Compound & Functional & Remark & Reacting Ru-Cl bond length in reactant 1 [angstrom] & BO_Mayer(Ru–Cl) of the reacting bond in reactant 1 & Hirshfeld partial charge on the Ru atom of the first reactant [e] \\
\hline
exchange reaction RuCl₄(g) + Zn(C₂H₅)₂(g) → Ru(C₂H₅)Cl₃(g) + Zn(C₂H₅)Cl(g) & ωB97X-D3(BJ) & a ground state's spin is unsure & 2.16 & 1.10 & 0.51 \\
protonolysis reaction RuCl₄ + HN(CH₃)₂ → Ru(N(CH₃)₂)Cl₃ + HCl in the gas phase & ωB97X-D3(BJ) & a ground state's spin is unsure & 2.16 & 1.10 & 0.51 \\